First-principles data

optB88-vdW run on AgCu2Hf3 [Cmm2, No. 35] (remark: doubtful: it includes the strain energy of another functional's geometry) finished: formation energy referenced to the P4/nmm phases of HfCu and HfAg = 18.04 meV atom⁻¹